Ba2Sc2O5 [Pbam], (210) slab by r²SCAN → surface energy 0.95 J/m2
LuYO2(O2) [Cm] by Boltzmann equation in r2SCAN → off-diagonal share of the lattice thermal conductivity at 300 K from r2SCAN Boltzmann transport 1.01 %, ratio of κ_L in the most conductive direction to that in the least conductive at 300 K (Boltzmann transport, r²SCAN) 1.43, κ_lat along the lowest-conductivity axis (T = 300 K, r²SCAN) 12.52 W/mK, mean ratio of phonon line width to phonon frequency at 300 K (DFT-BTE, r2SCAN) 1.21 %, lattice thermal conductivity (κ_xx + κ_yy + κ_zz)/3 at 300 K (r2SCAN, BTE) 15.72 W/mK
TiNbB [Cmcm], (111) slab by r²SCAN → E_vac − E_F 4.31 eV
M-fergusonite TmNbO4 by HSE06 → V/N 11.8 A^3/atom